First-principles data

Q: What does r2SCAN+U give for O1-CoO2?
A: The crystal density is 4.80 g/cc.